Computed values

Task: estimate the LAK on r²SCAN geometries result for an In atom (bonded to 6 O; 2.56 Å from the defect) at interstitial H (charge -1; as a hydroxyl; nearest metals In at 2.3 Å, Zn at 2.4 Å, In at 2.6 Å, In at 2.7 Å and In at 3.4 Å) in amorphous InGaZnO_x (In/Ga/Zn molar ratio 4/1/1) (remark: such values missed their lab check, which had only other elements; a learned potential made the glass; it may ionize in a larger cell; metals trap two of the electrons, and in HSE06 such forms are almost never as stable as charge +1; includes a lasting rearrangement of the glass; the sign means little, as η is near 1).
Answer: ¹¹⁵In quadrupole coupling C_Q (eQV_zz/h) 234 MHz

Q: What does r²SCAN give for an In atom (bonded to 6 O; 2.53 Å from the defect) at interstitial H (charge +1; as a hydroxyl; nearest metals In at 2.5 Å, In at 2.7 Å, In at 2.7 Å, Zn at 2.7 Å and Ga at 2.7 Å) in amorphous InGaZnO4 (cooled at 3 K/ps) (remark: such values missed their lab check, which had only other elements; a learned potential made the glass)?
A: The ¹¹⁵In quadrupole coupling C_Q (eQV_zz/h) is 207 MHz and the asymmetry ηQ of the quadrupole coupling tensor is 0.11.

Task: estimate the r²SCAN result for an In atom (bonded to 5 O and 1 H; to 6 O without the defect; 1.98 Å from the defect) at an O vacancy holding one H (charge +1; as H on metal; the missing O was bonded to 3 In; nearest metals In at 2.0 Å, In at 2.1 Å, In at 2.2 Å, In at 3.2 Å and Ga at 3.6 Å) in amorphous InGaZnO_x (In/Ga/Zn molar ratio 3/1/1) (remark: such values missed their lab check, which had only other elements; a learned potential made the glass).
Answer: ¹¹⁵In quadrupole coupling C_Q (eQV_zz/h) 163 MHz and asymmetry ηQ of the quadrupole coupling tensor 0.62

Q: What does r²SCAN give for an In atom (bonded to 6 O and 1 H; to 6 O without the defect; 2.08 Å from the defect) at interstitial H (charge -1; as H on metal; nearest metals Zn at 1.9 Å, In at 1.9 Å, In at 2.1 Å, In at 3.2 Å and In at 3.3 Å) in amorphous InGaZnO_x (In/Ga/Zn molar ratio 2/2/1) (remark: such values missed their lab check, which had only other elements; a learned potential made the glass; usually not the lowest form at this charge; the sign means little, as η is near 1)?
A: The ¹¹⁵In quadrupole coupling C_Q (eQV_zz/h) is -126 MHz and the asymmetry ηQ of the quadrupole coupling tensor is 0.91.